Computed values

Compound & Space group & System & Method & Remark & Result \\
\hline
zinc-blende gallium antimonide & F$\bar{4}$3m, #216 & point defect $\mathrm{Fe_{Ga}}$ & hybrid DFT (HSE06) & this charge state isn't settled & distance from the Fe atom to its nearest neighbour, Sb (charge -1) 2.62 Å; displacement of the Fe atom from the lattice site (charge -1) 0.08 Å \\
AlSb (aluminum antimonide) & F$\bar{4}$3m, #216 & point defect $\mathrm{Fe_{Al}}$ & r2SCAN+rVV10 & - & distance from the Fe atom to its nearest neighbour, Sb (charge 0) 2.62 Å; displacement of the Fe atom from the lattice site (charge 0) 0.06 Å; distance from the Fe atom to its nearest neighbour, Sb (charge -1) 2.61 Å; displacement of the Fe atom from the lattice site (charge -1) 0.06 Å; distance from the Fe atom to its nearest neighbour, Sb (charge -2) 2.55 Å; displacement of the Fe atom from the lattice site (charge -2) 0.02 Å \\